Relaxed structures from a DFT study of Sn on Ga's site at the As core of the 90° Shockley partial in GaAs (F-43m)

They can include metastable forms and reference structures, such as a clean host or a free molecule. Learned potentials proposed many of the starting structures, and made any amorphous part.

The defect in the dipole's cell (As288Ga287Sn, charge +1), relaxed in r2SCAN:
576
Lattice="19.6274 -19.6999 0.0151 21.968 19.6999 -0.0305 0 0 16.0337" pbc="T T T"
Ga 22.731 -15.995 0.009
As 22.628 -13.539 0.006
Ga 18.021 -12.699 0.009
As 10.977 -10.227 0.016
As 17.976 -10.242 0.007
Ga 20.298 -9.43 0.005
As 20.327 -6.972 0.005
As 27.201 -6.993 -0.001
Ga 22.645 -6.152 0.002
Ga 29.504 -6.208 0.018
Ga 8.593 -6.109 0.016
As 8.504 -3.655 0.017
As 22.763 -3.692 0
As 29.558 -3.748 0.012
Ga 3.811 -2.865 0.014
Ga 18.193 -2.866 0
As 18.535 -0.422 0
Ga 1.111 0.415 0.019
As 21.139 2.871 -0.004
As 14.36 2.999 -0.01
Ga 30.54 3.642 0.033
Ga 16.641 3.749 -0.001
Ga 23.466 3.71 -0.007
As 30.588 6.121 0.025
As 16.71 6.184 0.005
As 23.578 6.164 -0.003
Ga 19.002 6.99 -0.002
Ga 25.904 6.982 0
As 12.133 9.406 -0.013
As 19.022 9.436 0.003
As 25.944 9.441 -0.002
Ga 14.429 10.199 0.026
Ga 21.318 10.263 -0.007
Ga 28.266 10.269 0.008
As 21.28 12.718 -0.01
As 28.245 12.73 -0.006
Ga 16.686 13.458 -0.009
Ga 23.582 13.543 -0.013
As 23.474 15.998 -0.023
Ga 18.856 16.784 -0.021
As 3.449 -0.415 0.077
Ga 7.91 0.398 0.057
As 14.403 12.64 0.068
Ga 31.868 -3.028 0.215
Ga 13.889 0.617 0.268
As 32.427 -0.631 0.722
Ga 11.645 0.608 1.302
As 34.722 -0.615 1.741
Ga 12.18 -6.043 1.943
As 12.243 -3.564 1.851
As 28.763 -0.488 1.947
Ga 24.323 0.427 1.932
As 10.971 2.929 1.894
Ga 8.706 7.007 1.944
As 16.998 -16.82 2.01
Ga 19.307 -15.981 2.015
As 19.177 -13.531 2.012
As 26.048 -13.508 1.988
Ga 14.527 -12.706 2.015
Ga 21.486 -12.712 2.009
As 21.443 -10.259 2.007
As 28.307 -10.261 1.988
As 14.475 -10.236 2.009
Ga 30.616 -9.514 2.001
Ga 9.809 -9.375 2.029
Ga 16.817 -9.418 2.014
Ga 23.746 -9.435 2.007
As 30.605 -7.085 2.008
As 16.846 -6.955 2.018
As 23.768 -6.983 2.005
As 9.828 -6.888 2.016
Ga 26.072 -6.181 2.001
Ga 19.184 -6.147 2.012
As 5.025 -3.667 2.026
As 19.308 -3.688 2.016
As 26.159 -3.724 1.998
Ga 35.107 -3.045 2.009
Ga 21.644 -2.857 2.001
Ga 28.46 -2.948 2.013
Ga 14.687 -2.806 1.978
As 21.971 -0.409 1.984
Ga 17.502 0.412 2.031
Ga 39.282 0.423 1.971
As 4.241 2.871 1.998
As 17.716 2.868 2.004
As 24.631 2.874 1.987
Sn 34.13 3.566 2.001
Ga 20.017 3.699 2.003
Ga 26.996 3.677 1.997
Ga 6.497 3.752 1.96
Ga 13.213 3.817 1.968
As 27.081 6.144 2
As 13.27 6.235 2.001
As 20.126 6.154 2.003
As 34.102 6.212 1.996
Ga 15.574 6.98 2.01
Ga 22.431 6.989 2.002
Ga 29.422 6.957 2.04
As 15.58 9.417 2.025
As 22.47 9.446 2.001
As 29.458 9.44 2.014
Ga 17.869 10.236 2.008
Ga 24.782 10.274 2.001
As 17.831 12.685 2.007
As 24.76 12.734 1.995
Ga 20.117 13.516 1.996
Ga 27.077 13.573 2.001
As 20.009 15.97 1.984
Ga 22.288 16.812 1.98
As 21.964 19.271 1.985
Ga 32.89 -6.31 2.115
Ga 7.346 -2.789 2.063
As 15.212 -0.398 2.06
Ga 4.651 0.423 2.064
As 31.558 2.745 2.134
As 32.854 -3.875 2.24
As 7.032 -0.337 2.202
Ga 31.008 0.33 2.462
As 11.757 -0.36 3.632
Ga 11.194 -2.747 3.913
As 38.093 -0.44 3.916
Ga 27.636 0.399 3.91
Ga 35.713 0.363 3.889
Ga 9.86 3.798 3.923
As 9.847 6.23 3.941
As 20.447 -16.824 4.019
Ga 22.74 -15.994 4.021
As 15.688 -13.531 4.022
As 22.623 -13.544 4.014
Ga 18.019 -12.708 4.016
Ga 24.915 -12.723 4.007
As 17.978 -10.253 4.014
As 24.867 -10.277 4.008
As 10.978 -10.237 4.031
Ga 27.162 -9.483 3.998
Ga 13.309 -9.374 4.011
Ga 20.299 -9.437 4.011
As 20.33 -6.981 4.01
As 27.157 -7.049 4.005
As 13.326 -6.89 3.983
Ga 29.466 -6.342 4.012
Ga 22.643 -6.154 4.007
Ga 15.685 -6.103 4.021
Ga 8.671 -5.993 4.028
As 29.456 -3.925 4.002
As 36.238 -3.771 4.034
As 22.759 -3.699 4.003
As 15.78 -3.639 4.03
As 8.7 -3.489 4.031
Ga 3.786 -2.877 4.019
Ga 25.071 -2.879 3.999
Ga 18.163 -2.847 4.017
As 3.446 -0.422 4.017
As 25.339 -0.424 3.975
Ga 1.132 0.421 3.995
Ga 14.055 0.396 4.047
Ga 20.871 0.421 4.023
As 28.127 2.828 4.029
As 14.286 2.868 3.956
As 21.152 2.872 4.003
As 7.576 2.997 3.989
Ga 16.579 3.682 4.001
Ga 23.48 3.706 3.996
Ga 37.813 3.72 3.984
As 16.68 6.136 4.011
As 23.592 6.166 4
Ga 12.137 7.012 4.003
Ga 18.978 6.959 4.006
Ga 25.918 6.994 4.003
As 12.129 9.44 4.009
As 19.009 9.412 4.007
As 25.966 9.462 4.001
Ga 14.438 10.188 4.038
Ga 21.305 10.249 4.005
Ga 28.294 10.309 4.011
As 21.271 12.704 4.001
As 28.305 12.791 3.999
Ga 16.687 13.475 4.019
Ga 23.571 13.532 3.997
As 23.457 15.986 3.987
Ga 18.857 16.804 3.982
As 18.524 -0.405 4.075
As 35.482 2.82 4.104
As 30.583 6.108 4.076
Ga 32.911 6.982 4.052
As 14.422 12.619 4.079
Ga 31.667 -3.061 4.246
Ga 30.527 3.628 4.179
Ga 8.072 0.608 4.288
As 31.148 -0.655 4.783
Ga 10.31 0.598 5.326
As 28.845 -0.627 5.767
As 34.771 -0.493 5.935
Ga 39.26 0.416 5.934
As 10.942 2.921 5.905
As 16.975 -16.825 6.028
Ga 19.29 -15.992 6.024
As 19.168 -13.538 6.024
As 26.046 -13.506 6.025
Ga 14.516 -12.689 6.026
Ga 21.478 -12.721 6.021
As 21.435 -10.266 6.018
As 28.309 -10.264 6.002
As 14.488 -10.226 6.008
Ga 30.61 -9.49 6.03
Ga 9.81 -9.375 6.038
Ga 16.824 -9.417 6.016
Ga 23.737 -9.445 6.01
As 30.602 -7.059 6.039
As 16.857 -6.96 6.01
As 23.756 -6.995 6.013
As 9.827 -6.89 6.03
Ga 26.06 -6.208 6.011
Ga 19.192 -6.149 6.013
Ga 12.176 -6.045 6.009
As 26.124 -3.76 6.012
As 5 -3.697 6.015
As 19.318 -3.695 6.009
As 12.23 -3.56 6.005
Ga 28.421 -3.034 5.987
Ga 35.078 -2.96 6.023
Ga 21.652 -2.864 6.01
Ga 7.306 -2.808 6.014
As 21.985 -0.417 6.018
Ga 24.3 0.438 6
As 4.237 2.877 6.014
As 17.695 2.864 6.011
As 24.611 2.884 6.01
Ga 13.232 3.71 5.969
Ga 20.01 3.687 6.004
Ga 26.96 3.704 6.01
Ga 6.503 3.754 6.018
As 20.121 6.146 6.009
As 13.257 6.159 5.99
As 27.07 6.164 6.015
As 34.156 6.167 6.02
Ga 8.712 6.997 5.963
Ga 15.553 6.955 6.017
Ga 22.429 6.977 6.004
As 15.573 9.397 6.038
As 22.467 9.434 6.007
As 29.452 9.459 6.024
Ga 17.866 10.217 6.012
Ga 24.779 10.26 6.005
As 17.838 12.664 6.011
As 24.75 12.718 5.999
Ga 20.116 13.524 6.003
Ga 27.064 13.55 5.997
As 20.008 15.983 5.992
Ga 22.29 16.823 5.99
As 21.98 19.284 5.965
Ga 32.897 -6.302 6.094
Ga 14.643 -2.778 6.056
As 6.751 -0.4 6.094
Ga 4.472 0.414 6.055
Ga 17.325 0.42 6.071
Ga 34.211 3.711 6.089
Ga 29.407 6.986 6.058
As 32.865 -3.867 6.176
As 14.932 -0.33 6.197
As 31.899 2.821 6.161
Ga 32.546 0.436 6.464
As 10.2 -0.387 7.636
Ga 10.816 -2.772 7.913
As 25.503 -0.422 7.939
Ga 27.891 0.417 7.9
Ga 35.93 0.386 7.885
Ga 9.876 3.768 7.925
As 20.438 -16.825 8.03
Ga 22.731 -15.995 8.028
As 15.684 -13.526 8.029
As 22.628 -13.539 8.024
Ga 18.009 -12.704 8.029
Ga 24.911 -12.68 8.016
As 10.979 -10.241 8.04
As 17.973 -10.246 8.025
As 24.88 -10.237 8.016
Ga 13.315 -9.406 8.017
Ga 20.295 -9.431 8.023
Ga 27.185 -9.442 8.005
As 20.326 -6.974 8.023
As 27.201 -6.993 8.017
As 13.356 -6.937 7.991
Ga 22.644 -6.153 8.019
Ga 29.504 -6.207 8.036
Ga 8.592 -6.107 8.036
Ga 15.707 -6.135 8.017
As 36.229 -3.8 8.008
As 8.503 -3.654 8.034
As 15.833 -3.681 8.012
As 22.764 -3.692 8.018
As 29.559 -3.748 8.03
Ga 3.811 -2.864 8.031
Ga 18.192 -2.866 8.017
Ga 25.082 -2.865 8.011
As 18.534 -0.423 8.017
As 38.225 -0.438 7.966
Ga 1.109 0.415 8.04
Ga 20.852 0.423 8.001
As 35.448 2.826 8.033
As 7.632 2.878 7.998
As 21.138 2.871 8.013
As 28.177 2.858 7.984
As 14.36 2.999 8.007
Ga 16.641 3.749 8.016
Ga 23.464 3.71 8.012
Ga 37.761 3.719 8.008
As 30.596 6.112 8.048
As 9.842 6.202 7.961
As 16.71 6.184 8.022
As 23.577 6.164 8.015
Ga 12.139 6.974 7.992
Ga 19.001 6.99 8.014
Ga 25.903 6.982 8.02
Ga 32.93 6.974 8.025
As 12.133 9.406 8.004
As 19.022 9.436 8.019
As 25.943 9.441 8.016
Ga 14.429 10.198 8.043
Ga 21.317 10.264 8.011
Ga 28.266 10.269 8.029
As 21.28 12.718 8.008
As 28.245 12.731 8.011
Ga 16.687 13.456 8.009
Ga 23.582 13.544 8.005
As 23.473 15.999 7.996
Ga 18.849 16.795 7.997
As 3.449 -0.415 8.094
Ga 7.91 0.398 8.074
Ga 30.57 3.628 8.11
As 14.403 12.638 8.086
Ga 31.868 -3.024 8.233
Ga 13.889 0.617 8.285
As 32.426 -0.631 8.743
Ga 11.645 0.608 9.319
As 34.72 -0.62 9.758
As 12.243 -3.564 9.868
Ga 24.323 0.427 9.949
As 10.971 2.929 9.911
As 16.985 -16.815 10.028
Ga 19.293 -15.981 10.032
As 19.175 -13.531 10.028
As 26.049 -13.507 10.004
Ga 14.473 -12.734 10.032
Ga 21.483 -12.713 10.026
As 14.468 -10.255 10.026
As 21.443 -10.259 10.024
As 28.307 -10.261 10.005
Ga 30.616 -9.514 10.018
Ga 9.812 -9.377 10.046
Ga 16.806 -9.427 10.031
Ga 23.745 -9.434 10.023
As 30.605 -7.086 10.025
As 16.843 -6.961 10.035
As 23.77 -6.982 10.022
As 9.828 -6.889 10.033
Ga 19.181 -6.15 10.028
Ga 26.074 -6.177 10.018
Ga 12.179 -6.043 9.96
As 5.025 -3.667 10.043
As 19.307 -3.691 10.033
As 26.165 -3.719 10.015
Ga 35.103 -3.042 10.025
Ga 21.643 -2.858 10.018
Ga 28.467 -2.936 10.03
Ga 14.687 -2.806 9.995
As 28.787 -0.477 9.965
As 21.971 -0.409 10.001
Ga 17.501 0.411 10.048
Ga 39.274 0.431 9.988
As 4.243 2.872 10.015
As 17.715 2.868 10.02
As 24.631 2.874 10.004
Ga 34.145 3.583 10.024
Ga 20.015 3.699 10.02
Ga 26.999 3.676 10.014
Ga 6.498 3.752 9.976
Ga 13.213 3.817 9.985
As 27.083 6.144 10.016
As 34.1 6.082 10.011
As 13.27 6.235 10.018
As 20.125 6.154 10.019
Ga 8.707 7.007 9.961
Ga 15.574 6.98 10.027
Ga 22.43 6.989 10.019
As 15.581 9.416 10.042
As 22.469 9.446 10.018
As 29.46 9.439 10.031
Ga 17.869 10.236 10.025
Ga 24.781 10.275 10.018
As 17.832 12.684 10.024
As 24.759 12.735 10.012
Ga 20.115 13.521 10.013
Ga 27.076 13.574 10.018
As 20.005 15.976 10.001
Ga 22.285 16.816 9.997
As 21.957 19.273 10.002
Ga 32.889 -6.31 10.132
Ga 7.345 -2.788 10.08
As 15.212 -0.398 10.076
Ga 4.651 0.424 10.081
Ga 29.426 6.955 10.056
As 7.032 -0.337 10.219
As 31.703 2.773 10.153
As 32.853 -3.876 10.256
Ga 31.028 0.397 10.469
As 11.757 -0.36 11.649
Ga 11.194 -2.747 11.929
As 38.074 -0.431 11.93
Ga 27.64 0.405 11.918
Ga 35.692 0.41 11.892
Ga 9.861 3.798 11.94
As 20.447 -16.824 12.03
Ga 22.74 -15.993 12.036
As 15.68 -13.537 12.029
As 22.623 -13.544 12.03
Ga 18.007 -12.712 12.029
Ga 24.915 -12.723 12.023
As 10.98 -10.251 12.041
As 17.975 -10.256 12.029
As 24.867 -10.277 12.024
Ga 27.163 -9.482 12.014
Ga 13.305 -9.378 12.019
Ga 20.296 -9.438 12.027
As 20.33 -6.982 12.027
As 27.158 -7.048 12.022
As 13.325 -6.892 11.999
Ga 29.466 -6.34 12.028
Ga 22.643 -6.154 12.024
Ga 15.684 -6.104 12.037
Ga 8.671 -5.992 12.042
As 29.458 -3.923 12.017
As 36.237 -3.774 12.046
As 22.76 -3.698 12.019
As 15.78 -3.64 12.046
As 8.7 -3.488 12.047
Ga 3.785 -2.876 12.035
Ga 25.073 -2.877 12.015
Ga 18.163 -2.847 12.034
As 3.445 -0.422 12.033
As 25.344 -0.423 11.989
Ga 1.131 0.421 12.009
Ga 20.871 0.421 12.039
As 28.141 2.83 12.039
As 14.285 2.868 11.973
As 21.151 2.872 12.019
As 35.419 2.857 11.998
As 7.576 2.997 12.005
Ga 16.579 3.682 12.018
Ga 23.478 3.706 12.01
Ga 37.759 3.707 11.99
As 16.68 6.136 12.029
As 9.848 6.23 11.958
As 23.591 6.166 12.016
Ga 12.137 7.012 12.019
Ga 18.978 6.959 12.023
Ga 25.918 6.994 12.016
Ga 32.932 6.96 12.016
As 12.129 9.44 12.026
As 19.009 9.412 12.024
As 25.966 9.462 12.017
Ga 21.305 10.249 12.021
Ga 28.294 10.31 12.024
As 21.271 12.705 12.016
As 28.305 12.792 12.015
Ga 16.687 13.474 12.035
Ga 23.571 13.533 12.013
As 23.456 15.987 12.003
Ga 18.851 16.814 11.997
As 18.524 -0.405 12.091
Ga 14.055 0.396 12.063
Ga 30.553 3.621 12.137
As 30.591 6.106 12.087
Ga 14.437 10.188 12.054
As 14.421 12.619 12.095
Ga 31.666 -3.051 12.259
Ga 8.072 0.608 12.305
As 31.148 -0.644 12.785
Ga 10.31 0.598 13.343
As 28.846 -0.626 13.776
As 34.766 -0.492 13.934
Ga 39.259 0.415 13.938
As 10.942 2.921 13.922
As 16.975 -16.826 14.02
Ga 19.29 -15.992 14.032
As 19.168 -13.538 14.035
As 26.046 -13.506 14.041
Ga 14.515 -12.689 14.027
Ga 21.479 -12.721 14.036
As 21.435 -10.266 14.034
As 28.309 -10.264 14.018
As 14.488 -10.226 14.02
Ga 30.61 -9.49 14.046
Ga 9.81 -9.376 14.038
Ga 16.823 -9.417 14.03
Ga 23.738 -9.444 14.026
As 16.857 -6.96 14.026
As 23.756 -6.995 14.029
As 9.827 -6.89 14.043
Ga 26.06 -6.207 14.027
Ga 19.192 -6.149 14.029
Ga 12.176 -6.044 14.022
As 26.125 -3.759 14.027
As 5 -3.697 14.031
As 19.318 -3.695 14.025
As 12.23 -3.56 14.022
Ga 28.423 -3.032 14.002
Ga 35.076 -2.96 14.031
Ga 21.653 -2.864 14.025
Ga 7.306 -2.808 14.03
As 21.986 -0.417 14.034
Ga 24.301 0.438 14.012
As 4.237 2.877 14.029
As 17.695 2.864 14.028
As 24.611 2.884 14.023
Ga 13.232 3.71 13.986
Ga 20.01 3.687 14.021
Ga 26.958 3.705 14.009
Ga 34.21 3.709 14.002
Ga 6.503 3.755 14.035
As 20.121 6.146 14.026
As 13.257 6.159 14.007
As 27.069 6.164 14.028
As 34.156 6.167 14.019
Ga 8.711 6.997 13.979
Ga 15.553 6.955 14.034
Ga 22.429 6.977 14.02
As 22.467 9.434 14.023
As 29.452 9.46 14.037
Ga 17.866 10.217 14.029
Ga 24.779 10.26 14.021
As 17.838 12.664 14.027
As 24.75 12.718 14.015
Ga 20.116 13.524 14.018
Ga 27.064 13.55 14.013
As 20.008 15.983 14.003
Ga 22.29 16.823 14.005
As 21.98 19.284 13.98
As 30.601 -7.059 14.055
Ga 32.896 -6.301 14.109
Ga 14.643 -2.778 14.072
As 6.751 -0.4 14.111
Ga 4.472 0.414 14.071
Ga 17.325 0.42 14.088
Ga 29.406 6.987 14.054
As 15.573 9.397 14.055
As 32.863 -3.864 14.189
As 14.932 -0.33 14.214
As 31.9 2.821 14.158
Ga 32.542 0.436 14.472
As 10.2 -0.387 15.653
Ga 10.816 -2.772 15.929
Ga 35.946 0.332 15.885
Ga 27.89 0.412 15.905
As 35.515 2.795 15.921
Ga 9.875 3.768 15.942
As 20.438 -16.826 16.041
As 15.692 -13.519 16.036
Ga 24.911 -12.68 16.033
As 24.88 -10.237 16.033
Ga 13.318 -9.402 16.025
Ga 27.185 -9.442 16.022
As 13.357 -6.934 16.006
Ga 15.708 -6.133 16.033
As 36.229 -3.796 16.021
As 15.834 -3.68 16.028
Ga 25.081 -2.866 16.026
As 25.501 -0.422 15.954
As 38.244 -0.448 15.979
Ga 20.853 0.423 16.017
As 7.631 2.878 16.015
As 28.161 2.856 15.993
Ga 37.818 3.731 16.013
As 9.842 6.202 15.978
Ga 12.139 6.975 16.009
Ga 32.912 6.995 15.992
